Simulation summary

BN in F-43m, interstitial Mg, neutral | DFT (r2SCAN) | Mg–B distance to the 2nd nearest B atom: 1.90 Å | radial Mg–B force constant kr (2nd closest neighbouring B atom): 17.1 eV/Å² | magnesium–boron separation for the 3rd to 4th closest neighbouring boron atoms: 1.94 Å | k_stretch(Mg–B) for the 3rd–4th nearest B: 15.1 eV/Å² | 4th to 5th shortest Mg–N interatomic distance: 1.98 Å | bond-stretching force constant k between Mg and its 4th through 5th closest N atoms: 7.0 eV/Å²